Computed values

Formula; Space group; Functional; Average electron effective mass [m_0]
SnC2N2Se2; P-1; rev-vdW-DF2; 1.18
Cs2SiAsP; Ima2; r2SCAN; 0.57